| compound | space group | method | calculated band-gap energy [eV] |
|---|---|---|---|
| Ca2NiPdO6 | No. 146 | HSE06 | 2.7 |